crystal; case; functional; remark; molecular adsorption energy, E(surface + molecule) − E(surface) − E(molecule) [eV]
bare W(110); "bis(cyclopentadienyl)dimethylhafnium adsorbed on a full inhibitor layer of butylphosphonic acid (bound by BuPO3H2 → PC4H10O3* + ½ H2; 5.4 per nm²), 1.48 nm² cell"; optB88-vdW//r2SCAN+rVV10; not checked against measurements; -0.77
amorphous Si3N4 with 4.3 NH2 and 4.3 NH per nm², carrying the product of N-H* + Ru(C6H6)(chd) → N-Ru(C6H6)(chd·H)*; H2 adsorbed, 1.16 nm² cell; ωB97M-V//r2SCAN+rVV10; "not checked against measurements; one patch of a glass that a learned potential made; the precursor's own reaction is doubtful; the slab has a lower form"; -0.13
bare TiN(100) surface; (3-aminopropyl)triethoxysilane adsorbed, 1.16 nm² periodic slab model; r2SCAN+rVV10; "not checked against measurements; crowded by its periodic images"; -2.99
bare WC(0001), ending in W; "bis(ethylcyclopentadienyl)ruthenium adsorbed on a full inhibitor layer of aniline (bound by aniline → C6H6N* + ½ H2; 3.4 per nm²), less one molecule per cell,, 0.88 nm² periodic slab model"; optB88-vdW//r2SCAN+rVV10; "not checked against measurements; crowded by its periodic images"; -1.54
amorphous HfO2 with 6.7 OH per nm²; "HfCl4 adsorbed on a full inhibitor layer of trimethoxy(phenyl)silane (bound by SiPh(OMe)3 + H* → SiC8H11O2* + CH4O; 2.5 per nm²), 1.19 nm² cell"; rev-vdW-DF2//r2SCAN+rVV10; "not checked against measurements; one patch of a glass that a learned potential made"; -0.73
clean (110) facet of Mo; "GaCl3 adsorbed on a full inhibitor layer of aniline (bound by aniline → C6H6N* + ½ H2; 2.6 per nm²), less one molecule per cell,, 1.54 nm² periodic slab model"; optB88-vdW//r2SCAN+rVV10; not checked against measurements; -1.69
methylated amorphous SiO2 (a model of SiOCH), with 2.8 Si-CH3 and 1.4 OH per nm²; "RuO4 adsorbed on a full inhibitor layer of 1,3-dimethylimidazol-2-ylidene (bound by IMe + H* → C5H9N2*; 0.7 per nm²), 1.45 nm² cell"; HSE06-D3(BJ)//r2SCAN+rVV10; "not checked against measurements; one patch of a glass that a learned potential made; the slab may have a lower form"; -0.48
a-Al2O3 with an OH site density of 7.2 sites/nm²; "Mo(CO)6 adsorbed on a full inhibitor layer of iodoethane (bound by EtI + H* → C2H5* + HI; 4.5 per nm²), 1.11 nm² periodic slab model"; HSE06-D3(BJ)//r2SCAN+rVV10; "not checked against measurements; one patch of a glass that a learned potential made; the slab has a lower form"; -0.66
amorphous TiO2 with 4.1 OH per nm²; "MoCl5 adsorbed on a full inhibitor layer of trimethoxy(propyl)silane (bound by Si(nPr)(OMe)3 + H* → SiC5H13O2* + CH4O; 2.0 per nm²), 1.46 nm² cell"; rev-vdW-DF2//r2SCAN+rVV10; "not checked against measurements; one patch of a glass that a learned potential made"; -0.69
clean (0001) facet of Ru; "MoO2Cl2 adsorbed on a full inhibitor layer of aniline (bound by aniline → C6H6N* + ½ H2; 1.9 per nm²), less one molecule per cell,, 1.57 nm² periodic slab model"; r2SCAN+rVV10; not checked against measurements; -3.11
clean (111) facet of Pt; "HfCl4 adsorbed on a full inhibitor layer of bis(dimethylamino)dimethylsilane (bound by SiMe2(NMe2)2 → SiC6H17N2* + ½ H2; 1.2 per nm²), 1.67 nm² periodic slab model"; r2SCAN+rVV10; not checked against measurements; -2.83
clean (111) facet of Cu; "RuO4 adsorbed on a full inhibitor layer of 2,2,6,6-tetramethyl-3,5-heptanedione (enol) (bound by Hthd → C11H19O2* + ½ H2; 1.3 per nm²), less one molecule per cell,, 1.48 nm² periodic slab model"; rev-vdW-DF2//r2SCAN+rVV10; "not checked against measurements; a better pose may have been missed; the inhibitors move aside, over an unknown barrier"; -2.90
bare cubic TaN(100), distorted; butylphosphonic acid adsorbed, 1.54 nm² cell; optB88-vdW//r2SCAN+rVV10; "not checked against measurements; a structure isn't fully relaxed; its electronic state is in doubt; the adsorbed molecule has all but reacted; the ideal slab's distortion is peculiar to this cell"; -2.55
a-Ta2O5 with an OH site density of 4.7 sites/nm²; "tetrakis(dimethylamido)hafnium adsorbed on a full inhibitor layer of butanethiol (bound by BuSH + OH* → C4H9S* + H2O; 3.1 per nm²), 1.27 nm² periodic slab model"; rev-vdW-DF2//r2SCAN+rVV10; "not checked against measurements; one patch of a glass that a learned potential made; the slab has a lower form"; -1.19
hydroxylated monoclinic ZrO2(-111) with 4.5 bridging OH nm⁻²; "tetrakis(dimethylamido)hafnium adsorbed on a full inhibitor layer of ethanol (bound by EtOH + OH* → C2H5O* + H2O; 4.5 per nm²), 1.33 nm² periodic slab model"; optB88-vdW//r2SCAN+rVV10; not checked against measurements; -0.84